First-principles data

According to DFT-LDA, Cs2Rh2SeS3 (Cm) (remark: doubtful: it includes the strain energy of another functional's geometry) has an energy of mixing from CsRhSe2 and CsRhS2 in the R-3m structure of 8.418 meV/atom.